amorphous InGaZnO4 (cooled at 270 K/ps), Ga atom (bonded to 4 O and 1 H; to 4 O without the defect; 1.71 Å from the defect) at an O vacancy holding two H (charge +2; as one H on metal and a hydroxyl; the missing O was bonded to 1 In, 1 Ga and 2 Zn; nearest metals Ga at 1.8 Å, Zn at 2.1 Å, In at 2.3 Å, Zn at 2.5 Å and Zn at 3.3 Å)
functional: r²SCAN
remark: not checked against measurements; a learned potential made the glass; without the cell's charged background, about 0.2 eV higher per unit of positive charge; with the core hole its sign may differ
initial-state contribution to the Ga 1s binding energy shift from the average over Ga atoms in the defect-free film: 0.33 eV
initial-state Ga 1s core-level binding energy shift relative to the same atom in the defect-free structure: 0.00 eV